Calculated properties

According to r2SCAN, Ag2HgGeS3Se [Cm, No. 8] has a lattice constant a of 8.129 Å, a lattice constant b of 7.975 Å and a lattice constant c of 7.121 Å.
At the r2SCAN+D3(BJ) level, O_N in Sc2TiSnN [P4/mmm, No. 123] (1 out of 6) shows a density of states within about 0.4 eV of the Fermi level of 0.791 states/eV per atom.
At the r2SCAN level, Pd2AuSn [P4/mmm] shows a density of states within about 0.4 eV of the Fermi level of 0.477 states/eV per atom.
At the HSE06 level, Bi_V in a sheet of TiV2Se6 (1 out of 6) (remark: doubtful: this k-mesh is coarse for a metal) shows a work function of 5.52 eV.